Calculated properties

Compound  Space group  Case  Functional  Remark  Heat of formation [eV/atom]
Fe2Te3  R-3  -  MACE-MPA-0 (machine-learned potential)  -  -0.06
YInRu2O7  Imma  -  DFT-PBEsol  not the ground state; doubtful  -1.75
Pd4NiAgSn2  Pmmm  -  SevenNet-0 (machine-learned potential)  -  -0.34
Zr2Ti2C3N  R-3m  -  rev-vdW-DF2  -  -1.16
CsMg4SbP2  P4/mmm  -  r2SCAN+D3(BJ)  doubtful: it includes the strain energy of another functional's geometry  -0.72
BeHg3S2Se2  R3m  -  DFT-PBEsol  -  -0.29
SnTe2  I4/mcm  -  hybrid DFT (HSE06)  -  -0.11
TaNb2  Cmmm  -  DFT (r2SCAN)  -  0.00
Pt5Pd  P4/mmm  -  r2SCAN+rVV10  -  -0.01
C10H8BrSb3O2  P2_1/m  -  rVV10  -  0.13
La5Se4S  I4/mmm  -  r2SCAN+D4+SOC  doubtful: it includes the strain energy of another functional's geometry  -2.32
BaSrRhGe  R3m  -  DFT (r2SCAN)  -  -0.57
Ta2VFe3  P6_3/mmc  -  optB88-vdW  doubtful: it includes the strain energy of another functional's geometry  -0.23
HfNb3Co8Ru4  Pm-3m  -  hybrid DFT (HSE06)  doubtful: it includes the strain energy of another functional's geometry  -0.18
Sc4TiTe3  Pm-3m  -  hybrid DFT (HSE06)  doubtful: it includes the strain energy of another functional's geometry  -0.58
Mg2CdO3  P2/m  -  DFT (r2SCAN)  -  -2.33
RuCuAl  Imma  -  MACE-MPA-0 (machine-learned potential)  -  -0.10
EuCuAs  I41md  -  SevenNet-0 (machine-learned potential)  -  -0.85
Y2Co3RhB4C2  C222  -  TM  doubtful: it includes the strain energy of another functional's geometry  -0.49
Hf2Pt2S6TeSe  P1  -  HSE06+D3(BJ)  doubtful: it includes the strain energy of another functional's geometry  -1.06
NiGeO3  R32  R32 order with 88% unlike pairs  r2SCAN+rVV10  not the ground state; doubtful: it includes the strain energy of another functional's geometry  -1.57
CaPt3Si2  P6/mmm  -  rMS-RPBEl  -  -0.88
PdNi2AgIn2  Cmmm  -  MS0  doubtful: it includes the strain energy of another functional's geometry  -0.05
TiAgAl  P63/mmc  -  DFT-PBEsol  -  -0.20